Computed values

* AlPSnS (space group #156): r²SCAN+D3(BJ) hole effective mass (harmonic mean over directions) 0.429 m_0